Formula & Symmetry & Case & Theory & Remark & Result \\
\hline
ZrTa2SiC4 & P3m1 & - & HSE06 & - & D(E) averaged from about 0.2 eV below to about 0.2 eV above E$_F$ 0.459 states/eV per atom; modulus of rigidity (Hill average) 61.47 GPa; Young's modulus E in the Hill approximation 166.5 GPa; c$_{11}$ 294.0 GPa; c$_{12}$ 146.7 GPa; c$_{13}$ 145.0 GPa \\
Bi$_3$Sb$_2$Te$_2$ & #12 & - & PBEsol & - & E$_f$ 0.0 eV per atom \\
Pb$_6$S$_3$SeTe$_2$ & #8 & - & PBEsol & - & E$_f$ -0.3 eV per atom \\
HfWSe$_4$ & #10 & +2.25% biaxial strain in the (001) plane & LDA & - & D(E) averaged from about 0.2 eV below to about 0.2 eV above E$_F$ 0.592 states/eV per atom \\
Cs$_3$K$_2$AgSb$_2$ & #166 & -3.6% biaxial strain in the (10-10) plane, other dimensions held & evGW0@PBEsol & - & calculated lowest direct bandgap 2.458 eV \\
tetragonal BaRuGa6 & P4/mmm & - & SevenNet-0 (machine-learned potential) & - & bulk elastic modulus 62 GPa \\
Rb$_2$RuI$_6$ & #225 & - & MACE-MPA-0 (machine-learned potential) & - & modulus of rigidity (Hill average) 3.81 GPa; Young's modulus E in the Hill approximation 9.85 GPa; c$_{11}$ 11.70 GPa; c$_{12}$ 5.93 GPa; c$_{44}$ 4.60 GPa; Poisson's ratio ν$_H$ in the Hill approximation 0.291 \\
ordered GaTe$_{0.5}$Se$_{0.5}$ & #186 & - & rev-vdW-DF2 & - & E$_f$ -0.4 eV per atom \\
Co$_4$Al$_3$Si & #123 & - & r2SCAN & without LO-TO splitting & top zone-centre optical mode 421 cm^-1 \\
Ba$_5$Mg & #12 & - & PET-OMat-S (machine-learned potential) & without LO-TO splitting & top zone-centre optical mode 148 cm^-1 \\
RbUO$_3$Cl & #11 & - & PBEsol & - & ε$_s$ 11 \\
ordered Cs$_{1.5}$Rb$_{0.5}$Se & #72 & - & SevenNet-0+D3(BJ) (machine-learned potential) & - & transverse wave speed c$_T$ in a polycrystalline solid 1.143 km s⁻¹; Debye temperature from elastic wave velocities 105.4 K \\
TiMoNi$_4$Ag$_2$ & #115 & - & r2SCAN & - & atomic volume 14 Å^3/atom \\
Fe$_5$Sn$_2$Si & #65 & - & PBEsol+DMFT & not the ground state & largest long-lived d-shell local moment in the paramagnetic state 2.262 μB; instantaneous d-shell moment (maximum over sites) 2.542 μB \\
Hf2VSe6 & C2/m & - & LDA & doubtful: it includes the strain energy of another functional's geometry & E$_f$ -1.1 eV per atom \\
CaC$_4$O$_4$ & #141 & +0.8% uniaxial strain along [100] & HSE06 & - & calculated lowest direct bandgap 5.581 eV; ΔE vs. the undeformed cell 0.162 meV atom⁻¹; longitudinal stress in uniaxial tension (+) or compression (−) 0.773 GPa \\
Hg$_6$S$_4$SeTe & #156 & -1% uniaxial strain along [11-20] & LDA & - & atomic volume 27 Å^3/atom \\
LaAu$_6$Si$_2$ & #123 & -0.8% biaxial strain in the (001) plane & CHGNet 0.3.0 (machine-learned potential) & - & atomic volume 19 Å^3/atom \\
Cr2NbWN4 & P3m1 & - & r2SCAN & - & atomic volume 11 Å^3/atom \\
VPtAl & P63/mmc & spins ferromagnetic & PBEsol & - & unit cell dimension a 4.353 angstrom; unit-cell edge length c 5.155 angstrom; D$_{calc}$ 10.72 g/cc; average distance from each atom to its closest neighbor 2.535 angstrom \\
IrFeBi2O8 & Cmmm & - & r2SCAN & - & atomic volume 13 Å^3/atom \\
Hf4ZrS9Te & P3m1 & -1% biaxial strain in the (0001) plane & HSE06+D3(BJ) & - & D(E) averaged from about 0.4 eV below to about 0.4 eV above E$_F$ 0.144 states/eV per atom \\
Pd$_2$Cu$_2$Sn & #12 & - & MS-B86bl & - & E$_f$ -0.3 eV per atom \\
Mn$_2$PtPdNi$_2$ & #123 & - & rev-vdW-DF2 & - & magnetic moment per atom 1.5 μ_B/atom \\